DFT results

InGaZnO4 (space group P2/m), Mg on Zn's site next to Sn on In's site, Ga and Zn ordered in rows, charge +1, on the In site with 6 O at 2.17 to 2.23 Å, atom: O with 1 Mg at 2.03 Å, 1 Sn at 2.08 Å and 2 In at 2.21 to 2.22 Å, 2.0 Å from the defect / PBEsol ΔSCF on r2SCAN geometries (remark: such values missed their lab check) / O 1s core-level shift relative to the same site in the perfect crystal: 0.55 eV / O 1s binding energy minus its site-averaged value in the defect-free lattice: 0.32 eV